With r2SCAN+D3, we obtain for the titanium telluride TiTe$_5$ in Cmcm, orthorhombic a volume of 32 Å³/atom.
With r2SCAN+rVV10, we obtain for ZnCdGe$_2$P$_4$ in I$\bar{4}$, tetragonal a volume of 21 Å³/atom.
Calculations on the lanthanum indium sulfide LaInS$_3$ in Pnma, orthorhombic with DFT-r2SCAN yield a formation energy of -1.6 eV/atom.
With DFT-HSE06, we obtain for BiAlB$_2$O$_6$ in R$\bar{3}$, rhombohedral a volume of 10 Å³/atom.
Calculations on intermetallic Hf$_3$Zn$_{11}$ in Cmmm, orthorhombic with DFT-r2SCAN yield a bulk modulus of 110 GPa.
Calculations on intermetallic SrAu$_5$Hg in I$\bar{4}$m2, tetragonal with DFT-r2SCAN yield a bulk modulus of 97 GPa.
Calculations on SnLa$_2$O$_2$S$_3$ in Pnma, orthorhombic with r2SCAN+rVV10 yield a shear modulus of 40 GPa and a Young's modulus of 101 GPa.
With DFT-r2SCAN, we obtain for the (201) facet of tantalum boride Ta$_3$B$_2$ in P4/mbm, tetragonal an adsorption energy of whole CH4 in r2SCAN of -0.18 eV.